DFT results

Calculations on ordered Pb3HgS1.5Se2.5 (No. 6) with GLLB-SC yield a theoretical Eg of 1.71 eV.
Calculations on ordered Nb0.5Ta0.5Co2 (No. 216) with DFT (PBEsol) yield a density of states within about 0.2 eV of the Fermi energy of 1.531 states/eV per atom.
With PBE+D3(BJ), we obtain for TaWMo2Se8 (No. 8) (+1.5% uniaxial strain parallel to [001]) a V/N of 20.3 Å3/atom.
Measurements on Mg0.5Zn0.5O (alloy) find a band gap of 4.5 eV (film, metastable solid solution). Calculations on ordered Mg0.5Zn0.5O (No. 156) (P3m1-ordered, unlike-pair fraction 33%) with hybrid DFT (HSE06) yield a theoretical Eg of 3.40 eV.
Calculations on Ni4ZnO5 (No. 71) (ε_biax = -0.75% in the (001) plane) with DFT (PBEsol) yield a maximum distance from Ni to its first-shell neighbors of 2.086 Å and a relative change in the (001) interplanar spacing of 1.077 %.
Calculations on AsFeO2S (No. 25) with optB88-vdW (remark: doubtful: it includes the strain energy of another functional's geometry) yield a formation energy of -0.60 eV atom⁻¹.
With rev-vdW-DF2, we obtain for ordered W0.5Mo0.5SSe (No. 187) ((0001)-plane biaxial strain: -3.6%, cell clamped out of plane) an E_strain of 43.95 meV/atom and an avg. in-plane stress (+ = tension) of -10.73 GPa.
Calculations on β-CoAl with DFT (r2SCAN) (remark: doubtful: it includes the strain energy of another functional's geometry) yield an energy difference ΔE with respect to the Pmm2 phase of -275.1 meV/atom.
Calculations on ReCl6 (No. 148) with DFT (r2SCAN) yield a magnetic moment of 0.14 μB/atom.
With mBJ, we obtain for La2Y2Al2O9 (No. 156) a conduction-band effective mass of 1.05 m₀.
Calculations on Fe2Pt3Ni3 (No. 99) (ε_biax = +1% in the (001) plane) with PET-OMat-S (machine-learned potential) yield a V/N of 13.1 Å3/atom.
With DFT-LDA, we obtain for PtCuAl (No. 216) a density of states within about 0.2 eV of the Fermi energy of 0.355 states/eV per atom and a mean Fermi velocity ⟨vF⟩ of 8.689 10⁵ m/s.